Simulation summary

With hybrid DFT (HSE06), we obtain for a Ta(Zr)-N(O) pair in m-ZrO2 (charge +1, spin 1/2, on the O site with 3 Zr at a mean 2.09 Å, about C1 symmetry, nucleus: O with 3 Zr at 2.03 to 2.18 Å, 2.81 Å from the atom with the most spin) (remark: this charge is never the stable one) a ¹⁷O isotropic hyperfine coupling constant of -9.13 MHz, a uniaxial hyperfine constant b of the oxygen-17 nucleus (A∥ = a + 2b) of -4.85 MHz, an electric quadrupole interaction constant eQV_zz/h of O-17 of -0.79 MHz, an asymmetry parameter of the electric-field-gradient (EFG) tensor of 0.88, a net spin within the atom's Voronoi cell of 0.028 electrons and a Ns↑ − Ns↓ in the atom's PAW sphere of 0.001 electrons.
Calculations on an O(i)-Sn(Hf) pair in baddeleyite-type HfO2 (charge +1, spin 1/2, about C1 symmetry, nucleus: O with 3 Hf at 2.07 to 2.13 Å and 1 O at 2.18 Å, 2.18 Å from the atom with the most spin) with hybrid DFT (HSE06) yield a ¹⁷O isotropic hyperfine coupling constant of -35.3 MHz, a uniaxial hyperfine constant b of the oxygen-17 nucleus (A∥ = a + 2b) of -35.5 MHz, an electric quadrupole interaction constant eQV_zz/h of O-17 of -2.23 MHz, an asymmetry parameter of the electric-field-gradient (EFG) tensor of 0.48, a net spin within the atom's Voronoi cell of 0.208 electrons and a Ns↑ − Ns↓ in the atom's PAW sphere of 0.006 electrons.
Calculations on a Li(i)-N(O) pair in alpha-quartz SiO2 [P3221] (charge +1, spin 1/2, about C1 symmetry, nucleus: O with 2 Si at 1.61 to 1.62 Å, 2.65 Å from the atom with the most spin) with r²SCAN on HSE06 geometries (remark: in a test radical the isotropic part was over 25% off the all-electron value) yield a ¹⁷O isotropic hyperfine coupling constant of -12.0 MHz and a uniaxial hyperfine constant b of the oxygen-17 nucleus (A∥ = a + 2b) of -5.41 MHz.
Calculations on the Ru(i) defect in α-Al2O3 (charge +1, spin 1/2, about Ci symmetry, nucleus: O with 4 Al at 1.86 to 2.06 Å and 1 Ru at 2.23 Å, 2.23 Å from the atom with the most spin, mean of 2 alike) with hybrid DFT (HSE06) yield a ¹⁷O isotropic hyperfine coupling constant of -101 MHz, a uniaxial hyperfine constant b of the oxygen-17 nucleus (A∥ = a + 2b) of -16.6 MHz, a net spin within the atom's Voronoi cell of 0.103 electrons, a Ns↑ − Ns↓ in the atom's PAW sphere of 0.011 electrons and a net p-electron spin within the atom's projector augmented-wave sphere of 0.076 electrons.